Simulation summary

DFT (r2SCAN) predicts that Cu11Al9 in P2/m, #10 has a N_3d(E_F) of Cu in states/(eV·Cu atom) of 0.068 and a N_3p(E_F) of Al in states/(eV·Al atom) of 0.26.